hydroxylated monoclinic HfO2(-111), with 2.3 terminal OH and 2.3 bridging OH per nm², surface Hf atom (bonded to 6 O and H; 1.7 Å below the adsorbate-free surface's top heavy atom) beside intact adsorbed Hf(NEt2)4, coverage 0.57 per nm² by r2SCAN ΔSCF on r2SCAN+rVV10 geometries (remark: its lab check passed, but had no case like this; at best metastable, as a reacted form is lower; less sure for a transition metal in a compound) => initial-state contribution to the substrate-referenced hafnium 4f7/2 binding-energy shift 0.14 eV
SiO₂ (amorphous, surface OH: 4.1 nm⁻²), band of the Si-O stretch of OH bonded to Si (mixed with the bend of OH bonded to Si; the lower in wavenumber of 2 such; one mode per cell) at the reacting site after the step O-H* + Si(nPr)Cl3 → O-Si(nPr)Cl2* + HCl, 1.5 nm² cell by GGA-PBEsol (remark: such values missed their lab check in r2SCAN+rVV10; one small patch, and a learned potential made the glass; the product may have lower forms) => harmonic vibrational wavenumber ν̃ 899 cm-1
bcc Mo Σ5 (310)[001] symmetrical tilt grain boundary with Rh impurity, one solute atom per 0.78 nm² by r²SCAN (remark: not checked against measurements) => E_seg^FS (substitutional site in bulk Mo → as-cleaved surface site, negative = bound) -1.47 eV
alpha-Al₂O₃, Mg–Si defect pair (MgAl–SiAl), charge -1, spin 1/2, about C1 symmetry, nucleus: O with 3 Al at 1.79 to 1.92 Å, 2.32 Å from the atom with the most spin by r2SCAN on HSE06 geometries (remark: this charge is never the stable one; in a test radical the isotropic part was over 25% off the all-electron value) => ¹⁷O hyperfine coupling (A_xx + A_yy + A_zz)/3 -97.1 MHz, axial component of the ¹⁷O hyperfine tensor, (A∥ − A_iso)/2 -11.1 MHz